Computed values

HSE06 predicts that tetragonal CuGa3P2Se2 [P-4m2, #115] has a calculated largest gap near EF of 1.661 eV and a calculated E_gap (HOMO-LUMO) of 1.661 eV.
GGA-PBEsol predicts that Sn_Au× (next to 3 Bi, 2 Cu and 3 Sn) in trigonal Au2Cu2Sn3Bi [P3m1, #156] (32-atom supercell) has a density of electronic states g(E) within roughly 0.4 eV on either side of the Fermi level of 0.408 states/eV per atom.
r²SCAN predicts that monoclinic KAgO2 [P2/m, #10] has a bulk modulus of 55 GPa.
r2SCAN+rVV10 gives In_Sn in rhombohedral Ga2SnI6 [R3, #146] (1 of 4 replaced) a calculated largest gap near EF of 1.421 eV and a calculated E_gap (HOMO-LUMO) of 0.332 eV.
PET-OMat-S (machine-learned potential) gives Pd2Au6Al [C2/m] a bulk modulus of 136 GPa.
r²SCAN predicts that the (100) surface of CoAu8 [I4/mmm] (4.3 Å film) (remark: not the ground state) has a calculated E_gap of 0.0 eV.
r²SCAN predicts that Hg3Zn5SSe7 [Pm] has a calculated largest gap near EF of 0.666 eV and a calculated E_gap (HOMO-LUMO) of 0.666 eV.
MACE-MPA-0 (machine-learned potential) gives V_Ni× (4-fold site) in tetragonal Zr2PtNi3Si4 [P-4m2, #115] (40-atom cell, μi = μi(pure element)) a formation enthalpy of 1.6 eV.
r²SCAN gives V_Mg× in orthorhombic MgCuO2 [Cmme, #67] (32-atom cell, μi = μi(pure element)) (remark: doubtful) a formation enthalpy of 5.7 eV.
HSE06 predicts that a (010)-oriented surface of monoclinic B4P2AsSb [Cm, #8] (d_slab = 8.4 Å) has a surface energy γ of 1.6 J/m^2.
r²SCAN gives a (11-20)-oriented surface of hexagonal ScPt2Zn [P6_3/mmc, #194] (d_slab = 10.6 Å) a workfunction of 4.4 eV.
r²SCAN gives a (100)-oriented surface of tetragonal Rh4Ni5 [I4/mmm, #139] (d_slab = 11.6 Å) a workfunction of 4.3 eV.